DFT results

| Crystal | Space group | Functional | Remark | Energy of mixing from La2Sc2BiSb and La2Zr2BiSb in the I4mm structure [meV/atom] |
|---|---|---|---|---|
| monoclinic La4Zr3ScBi2Sb2 | C2, #5 | PBEsol | doubtful: the cell and its end members may not have kept one structure | 14.27 |
| monoclinic La4ZrSc3Bi2Sb2 | C2, #5 | r2SCAN | doubtful: the cell and its end members may not have kept one structure | 10.11 |